Computed values

At the r²SCAN+rVV10 level, Nd2NiO4 in I4/mmm (remark: not the ground state) shows a net magnetic moment μ of 1.14 μ_B/atom.